DFT results

GGA-PBE predicts that the (11-20) surface of NiAuSn2 (space group P-3m1) (10.4 Å film) has an average nearest-neighbor distance of 2.624 Å, a geometric slab thickness excluding atomic radii of 8.422 Å and a separation of the closest pair of atoms of 2.563 Å.

In the lab, bulk CdO (phase not stated) shows a smallest direct gap of 2.28 eV (100 K, thermoreflectance). HSE predicts that a cadmium oxide(110) slab (space group F4̄3m) (slab thickness = 10.9 Å) has a calculated minimum direct energy gap of 1.507 eV.

DFT-LDA predicts that neutral Va(Al) in In₂AlNP₂ (space group P3m1) (24-atom supercell) (remark: doubtful) has a net spin magnetization integrated over the cell of 0.001 Bohr magnetons and a maximum site-projected spin moment of 0.000 Bohr magnetons.

EAM (force field) gives CoPtNi intermetallic (space group P3m1) an atomic volume of 12.2 Å³/atom.

SevenNet-l3i5 (machine-learned potential) gives the (111) surface of TaAg3 (space group Pm-3m) (4.8 Å film) a surface energy per unit area of 0.85 J/m².

PBE+D3(BJ) predicts that neutral Va(Cu) (site 2 of 4) in gold copper iodide AuCu₂I₃ (space group P3m1) (36-atom supercell) (remark: doubtful) has a net spin magnetization integrated over the cell of 0.281 Bohr magnetons and a maximum site-projected spin moment of 0.048 Bohr magnetons.

GGA-PBEsol predicts that the cadmium indium aluminum oxide CdInAlO₄ (space group R3m) has a ΔEf of -1.94 eV/atom.

optB88-vdW gives Au₂CuSn₃ intermetallic (space group P3̄m1) an electronic density of states near the Fermi level (within about 0.4 eV) of 0.341 states/eV per atom.

r²SCAN gives a sheet of Hf2ZrS4Se2 (space group C2/m) (1 layer) a conduction band minimum below the vacuum level of 5.07 eV.

GGA-PBEsol predicts that SrSc2ZrO6 (space group Pmc21) has a lattice parameter a of 8.067 Å, a b-axis lattice constant of 5.332 Å and a cell length c of 5.595 Å.

PET-OMat-S (machine-learned potential) predicts that neutral Va(Al) (site 8 of 8) in ordered AlP₀.₃₇₅As₀.₆₂₅ (space group R3m) (48-atom host supercell, chemical potentials taken from the elemental phases) has a ΔEf of 3.80 eV.

GGA-PBEsol gives the (100) surface of MgHg2Te3 (space group I-4m2) (4.6 Å film) a conduction band minimum below the vacuum level of 3.80 eV.

r²SCAN gives InGa₂AsSb₂ (space group P3m1) an electronic density of states near the Fermi level (within about 0.2 eV) of 0.059 states/eV per atom.

PET-OMat-S (machine-learned potential) predicts that an ordered Ba₀.₅Ca₀.₅(110) slab (space group Pm3̄m) (slab thickness = 19.6 Å) has a surface energy per unit area of 0.24 J/m².

GGA-PBEsol predicts that ordered W₀.₅Mo₀.₅O₃ (space group Pmc2₁) has a calculated band gap of 1.25 eV.

vdW-DF-C09 gives Sb substituting for Mo in MoTaTe4 (space group P-6m2) (1 in 4) (remark: doubtful: the cells may differ in a second way, such as a distortion that only some of them made, so their differences needn't come from the stated change) an electronic density of states near the Fermi level (within about 0.4 eV) of 0.622 states/eV per atom.

LDA (VWN)+SOC gives a sheet of PtTe (space group R-3m) (1 layer) an electronic density of states near the Fermi level (within about 0.2 eV) of 0.591 states/eV per atom.

MACE-MPA-0 (machine-learned potential) gives neutral Sc(Y) in yttrium scandium indium nitride Y₂Sc₂InN₅ (space group C2/m) (30-atom host supercell, chemical potentials taken from the elemental phases) a ΔEf of -0.41 eV.

In the lab, bulk Ni2B (I4/mcm) shows a band gap of 0 eV (metallic, no gap). DFT-LDA gives a dinickel boride(101) slab (space group I4/mcm) (slab thickness = 6.5 Å) a calculated band gap of 0.00 eV.

GGA-PBEsol predicts that neutral Ti(Mo) (site 3 of 3) in TiMo₃CN₃ (space group P3m1) (32-atom host supercell, chemical potentials taken from the elemental phases) has a ΔEf of -1.76 eV.

HSE06@PBE predicts that the sodium lithium niobium oxide NaLiNb₂O₆ (space group R3) has a calculated band gap of 6.03 eV.

Measurements on the (110) surface of InSb (F-43m) find an ionisation energy of 4.77 eV (single crystal, (110) face, photoelectric threshold). HSE predicts that a zinc-blende indium antimonide(110) slab (slab thickness = 4.7 Å) has an IP of 5.21 eV.

optB88-vdW gives a sheet of LiNH2O3 (space group P21/c) (2 layers) (remark: doubtful) an electron effective mass of 6.85 mₑ.

GGA-PBEsol predicts that a Cu2Sb-type manganese aluminum germanide(100) slab (slab thickness = 7.7 Å) has a work function of 4.66 eV.